RbFeSe2 (C2/c), As on the Se site, sublattice concentration 1/16 / DFT-PBEsol / substitutional energy 1.45 eV